V_O–2H complex near the o-Hf0.5Zr0.5O2(100)/a-SiO2 interface, 5.7 Å from interface 1 on the amorphous SiO2 side
functional: r²SCAN
remark: one site in one model; not checked against measurements
binding energy (positive if bound) relative to 2 separate atoms of interstitial H 2.8 Å into the amorphous SiO2 (Fermi level at the CBM of orthorhombic Hf0.5Zr0.5O2): 0.74 eV